First-principles data

We ran r2SCAN+rVV10 on NbRu6Al5 (C2/m) and found that its D(E) averaged from about 0.4 eV below to about 0.4 eV above E_F is 0.623 states/eV per atom.
When sulfur substituting for phosphorus (site 1 of 4) in CrSi4P4 (P1) (1 in every 16 substituted) is calculated with r2SCAN, the D(E) averaged from about 0.4 eV below to about 0.4 eV above E_F is 0.198 states/eV per atom, the net spin magnetic moment per cell is 7 μB and the largest on-site spin moment is 2.341 μB.